First-principles data

Q: What does PBEsol give for Cd2Ge2PBiAs2 (C2)?
A: The ΔH_mix relative to Cd2Ge2PAs3 (C2) and Cd2Ge2PBi3 (C2) is 12.94 meV/atom.